DFT results

Compound & Space group & System & Theory & Remark & Result \\
\hline
CH$_{3}$N(CH$_{2}$)NH$_{2}$ adsorbed on the W (110) facet & - & - & rev-vdW-DF2 & - & shortest C–W bond length between adsorbate and surface 2.29 angstrom; shortest H–W bond length between adsorbate and surface 2.13 angstrom; shortest N–W bond length between adsorbate and surface 2.27 angstrom; longest C-N bond length in the adsorbate 1.50 angstrom; intramolecular N–N bond length of the adsorbed species 1.46 angstrom \\
Al2O3 on Si(001) & - & O atom (bonded to 1 Si at 1.63 Å and 1 Al at 1.73 Å with an angle of 161°; 3.3 Å from the defect's centre; 1.2 Å into the amorphous Al2O3 from the interface) at a Si dangling bond (backed by three Si) (charge -1; 0.2 Å into the Si from the interface) in a stack & PBEsol ΔSCF on HSE06 geometries & atoms' shifts narrowly missed their lab check; one small model of the interface & O 1s chemical shift from the average binding energy in the bulk-like region of the amorphous Al$_{2}$O$_{3}$ in the absence of the defect -1.48 eV; O 1s binding energy shift due to initial-state effects, relative to the line averaged over the interior of the amorphous Al$_{2}$O$_{3}$ before the defect is introduced -0.78 eV; ΔBE(O 1s), final-state component, w.r.t. avg. BE inside defect-free a-Al$_{2}$O$_{3}$ -0.70 eV \\
cubic calcium difluoride & - & substitutional As on the F site, atoms exchanged with reservoirs of the pure elements & rev-vdW-DF2 with HSE06 band edges & not checked against measurements & ΔH$_{f}$ (E$_{F}$ = E$_{VBM}$ + E$_{g}$/2) 9.51 eV; most stable charge state with the Fermi level at midgap 2 e \\
amorphous indium gallium zinc oxide with an atomic ratio of In:Ga:Zn = 2:1:2 & - & O atom (bonded to 2 In, 1 Ga and 1 Zn; 3.45 Å from the defect) at interstitial H (charge +1; as a hydroxyl; nearest metals Ga at 2.3 Å, Ga at 2.3 Å, Zn at 2.7 Å, In at 2.8 Å and Zn at 3.0 Å) & LAK on r²SCAN geometries & such values missed their lab check; a learned potential made the glass & ¹⁷O quadrupole coupling C_Q (eQV_zz/h) 3.19 MHz \\
one Sb atom on free-standing monolayer 1H-TaS2 with two S vacancies, one in each face and as close as they can be & - & - & r²SCAN+rVV10 on rev-vdW-DF2 geometries & this method missed its lab check; noisy, as this method makes the sheet falsely magnetic & E$_{bind}$ at the most favourable binding site, free-atom reference, positive when bound 3.06 eV; E$_{TS}$ − E$_{free}$ atom for penetration through the sheet -2.30 eV; energy of the most strongly bound site measured from the adatom state on the pristine sheet -1.25 eV; saddle-point energy for permeation through the sheet, relative to an adatom on the pristine sheet -0.49 eV \\
dissociative electron capture by Ge(OAc)$_{2}$ in the gas phase giving Ge(OAc) + OAc⁻ & - & - & r²SCAN-D4//ωB97X-D3(BJ) & not checked against measurements & thermodynamic threshold (T = 0 K) 0.98 eV \\
conversion of adsorbed AlH(CH$_{3}$)$_{2}$Cl and adsorbed Ir(CO)$_{3}$ into adsorbed Al(CH$_{3}$)$_{2}$Cl and adsorbed IrH(CO)$_{3}$ on Al/Ir-terminated IrAl(110) & - & - & rev-vdW-DF2 & this method puts whole depositions too far uphill; a bond is so stretched that an adsorbate may be little more than its pieces & surface reaction energy ΔE, each adsorbate in its own cell 0.52 eV \\
4H-carborundum & #186 & complex of substitutional Cl on the C site and a missing C atom, hh configuration (hexagonal C site + hexagonal C site), total magnetic moment 1 μB for q = 0 and 0 μB for q = -1 & HISS & this method missed its lab check & transition level ε(0/1-) measured from the VBM 3.23 eV; transition level ε(0/1-) measured down from the CBM 0.46 eV \\
H$_{2}$O$_{2}$-mediated oxidation of the SiGeSn model compound Si(SiH$_{3}$)(SnH$_{3}$)(OH)–H at the Si–H bond in water & - & oxidation by a one-step mechanism, 1 mol dm⁻³ etchant, 3 explicit water molecules added & PBE0-D3(BJ)/SMD//B3LYP-D4 & this method missed its lab check; the change with temperature is unreliable; B3LYP-D4 and ωB97M-V disagree, so the saddle may be misplaced; a lower path may exist & common logarithm of the transition-state theory (TST) rate per bond per second in 1 molar etchant at 80 °C -6.9 \\
lutetium-doped wurtzite Al$_{0.83}$Sc$_{0.17}$N (12.5% of cation sites) & - & 0 GPa, Al$_{34}$Sc$_{8}$Lu$_{6}$N$_{48}$ quasirandom supercell, single configuration, one polar domain & hybrid DFT (HSE06) & not checked against measurements & elastic stiffness coefficient c11 (Voigt notation) 305 GPa; elastic stiffness coefficient c12 (Voigt notation) 147 GPa; elastic stiffness coefficient c13 (Voigt notation) 129 GPa; elastic stiffness coefficient c33 (Voigt notation) 227 GPa; elastic stiffness coefficient c44 (Voigt notation) 102 GPa \\
interstitial molecular O$_{2}$ in amorphous indium gallium oxide (In:Ga = 1:1) & - & at the edge of a void, where it stays an S = 1 O$_{2}$ molecule at net charge 0, one O with no metal neighbor and the other attached to In at 2.44 Å & DFT (r2SCAN) & a learned potential made the glass; not checked against measurements, and a related check on crystals missed; one site in one model & U_eff 0.39 eV \\
fluorinated monoclinic ZrO2(-111), with 18.0 F per nm² & - & reaction Zr(OCH3)3* + F* + CH3OH(g) → Zr(OCH3)4* + HF(g) at a top Zr atom (originally bonded to already come out onto the surface, 6.4 Å from its site, and has 6 F), in a rebuilt form of the surface, 1.33 nm² cell & HSE06-D3(BJ)//r²SCAN+rVV10 & not checked against measurements; includes a rearrangement of the surface; the surface has many rebuilt forms, and lower ones may exist; the surface is metastable, as it has a lower form & ligand uptake energy (negative = exothermic) 0.01 eV \\
a-Si$_{3}$N$_{4}$ slab terminated by NH$_{2}$ (4.3 nm⁻²) and NH (4.3 nm⁻²) & - & reaction N-H* + Ru(EtCp)2 → N-Ru(EtCp)* + EtCpH (Ru(EtCp)2 = bis(ethylcyclopentadienyl)ruthenium) at a full inhibitor layer of CF3COOH (bound by CF3COOH + NH2* → C2O2F3* + NH3; 3.4 per nm²), 1.16 nm² supercell & optB88-vdW//r²SCAN+rVV10 & not checked against measurements; its edge-sharing tetrahedra may be unusually reactive; one patch of a glass that a learned potential made; the slab has a lower form & E$_{TS}$ − E(separated reactants) 2.97 eV; transition-state energy relative to the adsorbed state 3.93 eV; ΔE$_{TS}$, inhibited minus uninhibited surface, each at its best site 1.68 eV; reaction energy to the adsorbed products, relative to the separated reactants 1.75 eV; reaction energy between isolated reactants and isolated products 2.21 eV \\
gas-phase reaction Al(N(CH3)2)2Cp → Al(CH3NCH2)Cp + HN(CH3)2 & - & - & transition-state theory on r²SCAN-D4//PBE0-D3(BJ) with Lindemann falloff & the same calculation in ωB97M-V missed its lab check on main-group rates; the saddle lies below the separated products & common logarithm of the gas-phase rate coefficient in s⁻¹ at 300 °C, N$_{2}$ pressure 100 Pa -5.2 \\
polar Pca2₁ phase of HfO$_{2}$ with 12.5 cat.% Nd and compensating vacancies on 3.12% of O sites & - & stress-free, Hf$_{28}$Nd$_{4}$O$_{62}$ SQS supercell, one configuration & r²SCAN+rVV10 & the polar phase is strongly distorted & mean BEC of Nd 4.12 e; mean BEC of Hf 5.17 e; mean BEC of O -2.60 e \\
Si_Se point defect in suspended monolayer InSe & - & - & dielectric-dependent range-separated hybrid r²SCAN & such values missed their lab check & transition level ε(1-/2-) measured from the VBM 3.20 eV; transition level ε(1-/2-) measured down from the CBM -0.02 eV; absolute (-1/-2) transition level (vacuum level = 0) -3.75 eV \\
dissociative ionization of gaseous SbBr$_{2}$(NH$_{2}$) into SbBr(NH$_{2}$) + Br⁺ + 2 e⁻ by electron impact & - & - & ωB97M-V//ωB97X-D3(BJ) & not checked against measurements & thermodynamic threshold (T = 0 K) 14.50 eV \\
a-SiO$_{2}$ (4.1 OH/nm²) & - & reaction O-H* + InMe3 → O-InMe2* + CH4 (InMe3 = trimethylindium), 1.45 nm² supercell & r²SCAN+rVV10 & one patch of a glass that a learned potential made; the slab has a lower form & In–O bond length of the newly formed bond in the product 2.24 angstrom \\
Si(111) with a monolayer of H (one on each outermost Si atom) & - & etch step (*Si)Si(OH)3 + HF(g) → *SiH + SiF(OH)3(g) (HF breaking the last Si-Si back bond), 1.15 nm² surface cell & RPBE//r²SCAN+rVV10 & r2SCAN+rVV10 missed its lab check on barriers & ΔE‡ relative to the adsorbed reactants 1.65 eV; relative TS energy (separated reactants = 0) 1.37 eV; reverse activation barrier with respect to the adsorbed final state 2.73 eV \\
gaseous NbFCl2 & - & name: dichlorofluoroniobium & CCSD(T)//ωB97X-D3(BJ) & not checked against measurements & vertical ionization energy 8.38 eV; first adiabatic ionization energy 8.18 eV; vertical first electron affinity 1.29 eV; AEA 1.71 eV; E(neutral) − E(anion) at the anion's equilibrium geometry 2.12 eV \\
La2Ir3Ge5 & Ibam & r2SCAN structure, axes c < a < b & PBEsol + Boltzmann transport with a constant mean free path & the same calculation in r2SCAN missed its lab check & apparent carrier conc. n$_{Hall}$ at 295 K (from magnitude of avg. R$_{H}$) 1.48 ×10²² cm⁻³; μ$_{H}$(295 K) per nm of mean free path 1.33 cm2/V·s \\
freestanding HfO$_{2}$ membrane with (201) faces and 12 cation layers, derived from the antipolar orthorhombic Pbca polymorph & - & clean slab, indexed to a 10.0 × 5.2 × 5.0 Å bulk cell & r²SCAN+rVV10 & this method missed its lab check & bulk-referenced out-of-plane strain between cation planes 1 and 2 (labeled from the surface, two-face average) -5.6 %; bulk-referenced out-of-plane strain between cation planes 2 and 3 (labeled from the surface, two-face average) -0.3 %; bulk-referenced out-of-plane strain between cation planes 3 and 4 (labeled from the surface, two-face average) 0.8 %; bulk-referenced out-of-plane strain between cation planes 4 and 5 (labeled from the surface, two-face average) -0.6 %; bulk-referenced out-of-plane strain between cation planes 5 and 6 (labeled from the surface, two-face average) -0.1 %; bulk-referenced out-of-plane strain between cation planes 6 and 7 (labeled from the surface, two-face average) 0.1 % \\
calcium- and zirconium-codoped wurtzite Al$_{0.75}$Sc$_{0.25}$N, with 8.33% and 8.33% of cation sites occupied, respectively & - & stress-free, Al$_{28}$Sc$_{12}$Zr$_{4}$Ca$_{4}$N$_{48}$ SQS supercell, one configuration & r²SCAN+rVV10 & - & cell volume normalized per cation site 24.22 Å3; ratio of the c to the a lattice parameter 1.506; average internal parameter u 0.4003 \\
the reaction Hf(HBr)NBr* → HfNBr* + HBr* on Hf/N-terminated HfN(100) & - & - & rev-vdW-DF2 & freeing the products takes more than this barrier; a reactant or product has no intact minimum; further bonds break past the saddle & stretched Hf-Br bond length in the TS geometry (bond breaking) 3.31 angstrom; imaginary frequency of the transition state (magnitude, rigid slab) 29 cm-1; net Bader charge on the adsorbate in the activated complex -0.86 e; zero-point vibrational energy correction to the forward reaction barrier 0.06 eV \\